First-principles data

[r2SCAN+rVV10] magnesium cadmium telluride (Mg3CdTe4) (P-43m), Si substituting for Mg, an ordered alloy: Q_Bader(Si), q = +2 = 0.90 e, Q_Bader(Si), q = +1 = 0.60 e, Q_Bader(Si), q = 0 = 0.50 e, Q_Bader(Si), q = -1 = 0.06 e